## (0001) surface of β-Si3N4 covered by 6.0 NH2 and 6.0 NH per nm², reaction N-Si(SiCl3)Cl2* + H → N-Si(SiCl3)Cl* + HCl (ligand's removal by a hydrogen atom; following N-H* + Si2Cl6 → N-Si(SiCl3)Cl2* + HCl; the grafted Si is bonded to one NH of the surface; SiCl3 = trichlorosilyl), surface supercell of 1.50 nm²
r2SCAN+rVV10 results
remark: not checked against measurements
adsorption energy before reaction (negative if bound): -0.11 eV
reaction energy (from the separated reactants to the separated products): 0.10 eV
reaction energy (from the separated reactants to the adsorbed products, before desorption): -0.06 eV
desorption energy of the gaseous product: 0.15 eV

## diamond cubic Si (space group Fd-3m), Mg on Si's site, charge -1, spin 1/2, about C3v symmetry
PBEsol on HSE06 geometries results
net spin on all the Mg atoms: 0.09 electrons
net spin on all the Si atoms: 0.92 electrons

## Ge (space group Fd-3m), Al on Ge's site at the intrinsic stacking fault on (111), charge 0, with its carrier, as in a heavily doped crystal
r2SCAN (VASP) results
remark: not checked against measurements
segregation energy (on the site nearest the fault plane, negative if bound): -0.052 eV

## gas-phase dissociative electron attachment e⁻ + CH2=C=O → CHCO⁻ + H, parent molecule: ketene
PBE0-D3(BJ)//ωB97X-D3(BJ) results
remark: not checked against measurements
thermochemical threshold energy at 0 K: 2.23 eV

## clean (110) surface of NiAl, Cl atom (bonded to W) of intact adsorbed WCl5, surface coverage 1.08 nm⁻²
r2SCAN on r2SCAN+rVV10 geometries results
Bader charge of Cl (ground state): -0.51 e

## amorphous multicomponent oxide with In, Ga and Zn cations in a mole ratio of 3:1:1, O atom (of a hydroxyl; neighbours In at 2.16 Å (which has 5 O), In at 2.27 Å (6 O); H at 0.980 Å; 0.98 Å from the defect) at interstitial H (charge -1; as a hydroxyl; nearest metals In at 2.7 Å, In at 2.7 Å, In at 2.9 Å, In at 3.0 Å and Ga at 3.0 Å)
r²SCAN results
remark: such values missed their lab check; a learned potential made the glass; metals trap two of the electrons, and in HSE06 such forms are almost never as stable as charge +1
quadrupole coupling C_Q of ¹⁷O: -5.58 MHz
field-gradient asymmetry η: 0.58

## wurtzite AlN with Mg on 16.7% of the cation sites and Ti on 16.7% of the cation sites, stress-free, one quasi-random Al32Mg8Ti8N48 cell
LDA results
remark: not checked against measurements
lattice constant a: 3.168 Å
lattice constant c: 4.959 Å

## homogeneous gas reaction in which Rh(CH2CHCH2)(CO)2 oxidatively adds H2O to afford RhH(CH2CHCH2)(OH)(CO)2
ωB97M-V//ωB97X-D3(BJ) results
Eckart tunneling factor at the highest transition state (100 °C): 2.4
Eckart tunneling factor at the highest transition state (200 °C): 1.7
Eckart tunneling factor at the highest transition state (300 °C): 1.4
Eckart tunneling factor at the highest transition state (400 °C): 1.3

## formation of MoO2(NH)* and HBr* from MoO2(NH)Br* and H* on the (001) facet of β-Mo2N terminated by both molybdenum and nitrogen
r2SCAN+rVV10//rev-vdW-DF2 results
remark: this method puts whole depositions too far uphill; the program warned about an electronic state
reaction energy (each species adsorbed separately): 2.34 eV

## wurtzite CdS, N at the S position (N_S)
HSE06 results
remark: not checked against measurements
emission width at 300 K (electron capture at charge 0): 0.42 eV

## GeCl4(ads) on clean Rh(111), coverage 1.01 per nm², reacted: split into Ge (on Rh) and 4 × Cl (on Rh), 4 Ge-Cl bonds opened
rev-vdW-DF2 results
shortest bond from adsorbate Ge to surface Rh: 2.38 Å

## MoH(CO)3* → MoH(CO)2* + CO* on Mo(110)
rev-vdW-DF2 results
remark: this method missed its lab check
activation barrier from the adsorbed reactant: 0.19 eV

## monoclinic Ga2O3, Cr at the Ga position (Cr_Ga), on Ga bonded to 6 O at 2.00 Å on average, magnetization 2 μB per cell at charge +1 and 3 μB per cell at charge 0
DD-r2SCAN results
transition level above valence band (+1/0): 1.46 eV
transition level below conduction band (+1/0): 4.08 eV

## gas-phase reaction Si(CH3)3(N(CH3)2) + cyclo[CH2SiH2CH2SiH2] → Si(CH3)3(CH2SiH2CH2SiH2N(CH3)2), second reactant: a molecular model of a carbosilane ring of two Si; surface modeled: a low-k organosilicate
r2SCAN-D4//ωB97X-D3(BJ) results
remark: not checked against measurements
reaction enthalpy at 298 K: -91.4 kJ/mol

## amorphous InGaZnO4 of low density (5.24 g/cm³), Ga atom (bonded to 4 O; 1.84 Å from the defect) at an O vacancy (charge 0; the missing O was bonded to 1 In, 2 Ga and 1 Zn; nearest metals Zn at 1.7 Å, Ga at 1.8 Å, Ga at 1.9 Å, In at 2.5 Å and Zn at 3.7 Å)
LAK on r2SCAN geometries results
remark: such values missed their lab check; a learned potential made the glass
quadrupole coupling C_Q of ⁷¹Ga: -12.0 MHz

## Al3Ni (space group Pnma, no. 62), substitutional Ni on the Al sublattice paired with a single Al vacancy
RPBE results
remark: the same calculation in r2SCAN missed its lab check on diffusion in compounds; its lowest form is Ni vacancy plus 2 × Ni on Al's site; a lower path may exist
migration barrier (along a): 0.97 eV
activation energy of diffusion, formation plus migration (along a, stoichiometric crystal at 300 °C): 3.09 eV
migration barrier counted from the lowest metastable state on its path (along a): 0.82 eV
migration barrier (along b): 1.02 eV
activation energy of diffusion, formation plus migration (along b, stoichiometric crystal at 300 °C): 3.14 eV
migration barrier counted from the lowest metastable state on its path (along b): 0.90 eV

## perovskite modification of GdScO3, epitaxial (001) film, +2% in-plane biaxial strain, P21/m symmetry, axes apc ≤ bpc
PBEsol on r2SCAN+rVV10 geometries results
remark: this method missed its lab check
optical permittivity along a: 4.91
optical permittivity along b: 4.67
optical permittivity along c: 4.92

## In-Zn-O in the amorphous phase (In:Zn at. ratio 2:1), O atom (neighbours Zn at 1.86 Å (which has 4 O), In at 2.04 Å (5 O), In at 2.13 Å (6 O); 2.33 Å from the defect) at an O vacancy holding two H (charge +1; as two H on metals; the missing O was bonded to 3 In and 1 Zn; nearest metals In at 2.2 Å, In at 2.2 Å, In at 2.5 Å, Zn at 2.6 Å and In at 3.3 Å)
HSE06 on r2SCAN geometries results
remark: a learned potential made the glass; the structure isn't a minimum in HSE06; this form is never the stable one in HSE06
isotropic ¹⁷O hyperfine coupling: -34.1 MHz
principal ¹⁷O hyperfine value (smallest in size): -12.5 MHz
principal ¹⁷O hyperfine value (middle in size): -13.2 MHz
principal ¹⁷O hyperfine value (largest in size): -76.7 MHz

## amorphous In-Ga-Zn oxide (In:Ga:Zn = 1:1:2), Zn atom (bonded to 4 O; 3.07 Å from the defect) at an O vacancy holding two H (charge 0; as two H on metals; the missing O was bonded to 2 In and 2 Zn; nearest metals Zn at 2.1 Å, Zn at 2.2 Å, In at 2.2 Å, In at 2.5 Å and Zn at 3.5 Å)
LAK on r2SCAN geometries results
remark: such values missed their lab check; a learned potential made the glass
quadrupole coupling C_Q of ⁶⁷Zn: 26.7 MHz

## gas-phase reaction SiH3OCH(CH2N(CH3)2)(CH3) → SiH3OCH(CH2NCH3)(CH3) + CH3
ωB97M(2)//PBE0-D3(BJ) results
remark: not checked against measurements
reaction enthalpy at 298 K: 336.3 kJ/mol

## an adlayer of atomic Br on Si/Ti-terminated C54-TiSi2(131) (axes a < b < c), 1.11 nm² cell
harmonic free energies on rev-vdW-DF2 results
remark: not checked against measurements; rough, and ignores reactions
equilibrium coverage (200 °C, under 10 Pa of Br2): 8.1 per nm²
equilibrium coverage (300 °C, under 10 Pa of Br2): 8.1 per nm²
equilibrium coverage (400 °C, under 10 Pa of Br2): 8.1 per nm²

## HfN (space group Fm-3m), Zn on Hf's site, rich limits set by the pure elements or spontaneous vacancies, ignoring other compounds
PBEsol on r2SCAN geometries results
remark: not checked against measurements
solution energy (Hf-rich, Zn from bulk Zn): 3.24 eV
solution energy (N-rich, Zn from bulk Zn): 1.35 eV

## HfO2 (space group Pca21), F on O's site, on the O site with 3 Hf neighbours at a mean 2.10 Å, net spin 0 μB at charge +1 and 1 μB at charge 0
DD-r2SCAN results
remark: one charge is never the lowest (negative U); from an extrapolated curve; such barriers missed their lab check, and real ones can be far lower
classical capture barrier from the configuration-coordinate curves (electron capture at charge +1): 0.01 eV
Marcus capture barrier (electron capture at charge +1): 0.03 eV

## loss of OH from Y(OH)2 to give Y(OH) in the gas phase
ωB97M-V//ωB97X-D3(BJ) results
remark: not checked against measurements
bond dissociation energy at 0 K: 4.85 eV